First-principles data

ZrHfO4 (space group Pc), C atom occupying an O lattice site adjacent to a Sr atom occupying a Hf lattice site (C_O–Sr_Hf), polar orthorhombic phase, Hf and Zr in alternate (001) planes, charge +1, spin 1/2, on the O site with 2 Hf and 2 Zr at a mean 2.19 Å, about C1 symmetry, nucleus: Hf with 6 O at 2.04 to 2.18 Å and 1 C at 2.36 Å, 2.36 Å from the atom with the most spin | r2SCAN on HSE06 geometries (remark: this charge is never the stable one; the isotropic part lacks core polarization) | isotropic ¹⁷⁷Hf hyperfine coupling a 0.20 MHz | axial ¹⁷⁷Hf hyperfine coupling b (A∥ = a + 2b) 3.59 MHz